Simulation summary

a-Ta0.8Si0.2O2.4 deposited on 4H-SiC / dielectric-dependent PBE0 (remark: a learned potential made the glass) / calculated energy gap of the insulator 6.054 eV
a-Mg0.7Y0.3O1.15 deposited on 4H-SiC / dielectric-dependent PBE0 (remark: a learned potential made the glass) / calculated energy gap of the insulator 5.674 eV
a-Zr0.7Nb0.3O1.31N0.56 deposited on 4H-SiC / dielectric-dependent PBE0 (remark: a learned potential made the glass) / calculated energy gap of the insulator 3.420 eV
amorphous Al0.7Nb0.3O1.8 on Ga2AsSb / dielectric-dependent PBE0 (remark: a learned potential made the glass; this method failed its lab check) / calculated energy gap of the insulator 5.993 eV
a-Sn0.8Dy0.2O1.9 deposited on GaN / dielectric-dependent PBE0 (remark: a learned potential made the glass; 4f levels left out) / calculated energy gap of the insulator 3.471 eV
a-Si0.6Zr0.4O2 deposited on InAlAs2 / dielectric-dependent PBE0 (remark: a learned potential made the glass; this method failed its lab check) / calculated energy gap of the insulator 7.746 eV
a-Si0.9Ca0.1O1.9 deposited on 4H-SiC / dielectric-dependent PBE0 (remark: a learned potential made the glass) / calculated energy gap of the insulator 8.662 eV
a-La0.9Y0.1O1.5 deposited on 4H-SiC / dielectric-dependent PBE0 (remark: a learned potential made the glass) / calculated energy gap of the insulator 5.125 eV
a-Sc0.6Ti0.4O1.7 deposited on Si / dielectric-dependent PBE0 (remark: a learned potential made the glass; this method failed its lab check) / calculated energy gap of the insulator 5.233 eV
amorphous Al1O0.6N0.6 on GaAs / dielectric-dependent PBE0 (remark: a learned potential made the glass; this method failed its lab check) / calculated energy gap of the insulator 4.698 eV
a-Si0.8Al0.2O1.63N0.18 deposited on GaN / dielectric-dependent PBE0 (remark: a learned potential made the glass) / calculated energy gap of the insulator 8.224 eV
amorphous Ga0.8Ta0.2O1.7 on GaN / dielectric-dependent PBE0 (remark: a learned potential made the glass) / calculated energy gap of the insulator 5.478 eV
a-Al0.6Y0.4O1.5 deposited on GaAs / dielectric-dependent PBE0 (remark: a learned potential made the glass; this method failed its lab check) / calculated energy gap of the insulator 6.635 eV
a-Pr0.7Ta0.3O1.8 deposited on GaN / dielectric-dependent PBE0 (remark: a learned potential made the glass; 4f levels left out) / calculated energy gap of the insulator 5.444 eV
a-BNbO4 deposited on Si / dielectric-dependent PBE0 (remark: a learned potential made the glass; this method failed its lab check) / calculated energy gap of the insulator 6.016 eV
a-Hf2Nd2O7 deposited on 4H-SiC / dielectric-dependent PBE0 (remark: a learned potential made the glass; 4f levels left out) / calculated energy gap of the insulator 5.649 eV
a-Ga2O3 deposited on Si / dielectric-dependent PBE0 (remark: a learned potential made the glass; this method failed its lab check) / calculated energy gap of the insulator 4.686 eV
amorphous Y1O0.91N0.39 on 4H-SiC / dielectric-dependent PBE0 (remark: a learned potential made the glass) / calculated energy gap of the insulator 3.441 eV
amorphous Ga0.5Si0.5O1.07N0.46 on 4H-SiC / dielectric-dependent PBE0 (remark: a learned potential made the glass) / calculated energy gap of the insulator 5.291 eV
a-Y0.7P0.3O1.1N0.47 deposited on Si / dielectric-dependent PBE0 (remark: a learned potential made the glass; this method failed its lab check) / calculated energy gap of the insulator 5.288 eV
amorphous B0.9Ba0.1O1.24N0.14 on Ga2AsSb / dielectric-dependent PBE0 (remark: a learned potential made the glass; this method failed its lab check) / calculated energy gap of the insulator 8.120 eV
a-P0.9Sc0.1O2.4 deposited on 4H-SiC / dielectric-dependent PBE0 (remark: a learned potential made the glass) / calculated energy gap of the insulator 9.117 eV
a-In2Ti2O7 deposited on Ge7Sn / dielectric-dependent PBE0 (remark: a learned potential made the glass; this method failed its lab check) / calculated energy gap of the insulator 4.402 eV
a-HfO1.71N0.19 deposited on GaSb / dielectric-dependent PBE0 (remark: a learned potential made the glass; this method failed its lab check) / calculated energy gap of the insulator 5.296 eV